Computed values

* body-centered cubic Mo(100)/fcc Cu(100) interface, fit 4: r²SCAN+rVV10 interfacial work of separation 3.67 J/m^2, shortest distance across the interface 2.43 Å, contact potential Vc -0.796 eV
* cubic RuAl(110)/β-SiB3(010) interface: r²SCAN+rVV10 shortest distance across the interface 2.20 Å, interfacial dipole 0.837 eV
* bcc Cr(100)/cubic TiN(100) interface: r²SCAN+rVV10 interfacial work of separation 3.90 J/m^2, shortest distance across the interface 1.96 Å, contact potential Vc 1.03 eV
* Be2Pb2AsP3 (space group C2): HSE06 electron complexity factor (HSE06) 2.5, smallest principal electron effective mass (HSE06) 0.20 m0, HSE06 electron effective mass along the heaviest direction 1.14 m0, smallest HSE06 direct gap between the first and second conduction bands near the band edge 0.15 eV, assured Fermi surface complexity factor for electrons from HSE06 2.5, assured HSE06 electron DOS effective mass 0.52 m0
* Pnma CoB(210) on Cmc21 Bi2GeO5(100): r²SCAN+rVV10 shortest distance across the interface 1.38 Å, interfacial dipole 0.936 eV
* Ti4AlN3 MAX phase: r2SCAN −ΔE_rxn with solid Ni 0.75 eV per Ni atom, mass of Ni taken up in step 1 relative to initial sample mass 17.5 %
* cubic LiBr(100)/tetragonal SnO2(100) interface, fit 2: r²SCAN+rVV10 interfacial work of separation 0.427 J/m^2, shortest distance across the interface 1.83 Å, interfacial dipole -0.431 eV
* cubic HfN(100)/half-Heusler HoNiSb(100) interface: r²SCAN+rVV10 (remark: this method failed a lab check: work of separation) interfacial work of separation 2.27 J/m^2
* cubic La2Hf2O7(110)/tetragonal CdZnTe2(100) [zincblende (110)] interface: r²SCAN+rVV10 with HSE06 band edges VBM of La2Hf2O7 relative to CdZnTe2 -2.52 eV, CBM of La2Hf2O7 relative to CdZnTe2 1.85 eV
* Mo(110) on a spinel-type ZnAl2O4(001) substrate: r²SCAN+rVV10 with HSE06 band edges n-type Schottky barrier 2.21 eV
* cubic ZrRh3(111)/rhombohedral Sb(0001) interface: r²SCAN+rVV10 interfacial work of separation 2.44 J/m^2, shortest distance across the interface 2.56 Å, contact potential Vc 0.187 eV
* Fm-3m Cs2PbCl6(110) on Pm-3m BaSnO3(110): r²SCAN+rVV10 with HSE06 band edges VBM of Cs2PbCl6 relative to BaSnO3 -1.06 eV, CBM of Cs2PbCl6 relative to BaSnO3 -1.22 eV
* hexagonal BaAgP(0001)/cubic Si(111) interface: r²SCAN+rVV10 shortest distance across the interface 3.26 Å
* Mg3Hf on amorphous SiO2: r2SCAN (remark: a learned potential made the glass) WF_eff 3.23 eV, vacuum WF of the gate electrode with the dielectric removed 3.36 eV
* tetragonal BaHfN2(001)/cubic BaZrO3(100) interface, fit 3: r²SCAN+rVV10 with HSE06 band edges VBM of BaHfN2 relative to BaZrO3 1.96 eV, CBM of BaHfN2 relative to BaZrO3 -0.576 eV
* trigonal Ta2C(0001)/rhombohedral InSe(0001) interface, fit 2: r²SCAN+rVV10 (remark: this method failed a lab check: work of separation) interfacial work of separation 1.99 J/m^2
* Ca/BeTe(001) stack: r²SCAN with HSE06 band edges (remark: this method failed a lab check: a barrier's change between two contacts on one III–V crystal; this method failed a lab check: a barrier's change between two nitrides or other such compounds on Si or Ge) n-type Schottky barrier 0.865 eV, p-type Schottky barrier 1.54 eV
* face-centered cubic Au(100)/rhombohedral CuAlO2(01-12) interface: r²SCAN+rVV10 (remark: this method failed a lab check: work of separation) interfacial work of separation 1.06 J/m^2
* Fm-3m Cu(111) on P63mc ZnS(0001)A [4H polytype]: r²SCAN+rVV10 with HSE06 band edges (remark: this method failed a lab check: a barrier's change between two metals on one substrate) n-type Schottky barrier 1.80 eV, p-type Schottky barrier 1.64 eV; vs experimental value: Cu on ZnS: Schottky barrier for electrons = 1.75 eV (300 K, n-type)
* orthorhombic Rb2PtS2(011)/B1 MgO(100) interface: r²SCAN+rVV10 interfacial work of separation 0.371 J/m^2, shortest distance across the interface 2.98 Å, interfacial dipole -0.830 eV
* cubic ZnTe(100)/cubic Ge(100) interface: r²SCAN+rVV10 interfacial work of separation 0.931 J/m^2, shortest distance across the interface 2.38 Å, interfacial dipole -0.323 eV
* cubic TiPtGe(100)/cubic BaZrO3(100) interface, fit 2: r²SCAN+rVV10 interfacial work of separation 1.68 J/m^2, shortest distance across the interface 1.95 Å, interfacial dipole 4.10 eV
* P4/mmm FePt(001) on Pnnm RuP2(101): r²SCAN+rVV10 shortest distance across the interface 2.28 Å, interfacial dipole -0.226 eV
* tetragonal SrGa4(112)/cubic TiN(100) interface: r²SCAN+rVV10 interfacial work of separation 1.15 J/m^2, shortest distance across the interface 2.68 Å, contact potential Vc 1.08 eV